At the r²SCAN level, an O atom (bonded to 2 In and 1 Zn; 3.01 Å from the defect) at an O vacancy holding one H (charge +1; as H on metal; the missing O was bonded to 2 In and 1 Ga; nearest metals Ga at 1.9 Å, In at 2.1 Å, In at 2.5 Å, Ga at 3.3 Å and In at 3.7 Å) in amorphous InGaZnO4 of low density (4.75 g/cm³) (remark: such values missed their lab check; a learned potential made the glass) shows a ¹⁷O quadrupole coupling C_Q (eQV_zz/h) of 5.15 MHz and a quadrupolar asymmetry parameter η$_Q$ of 0.57.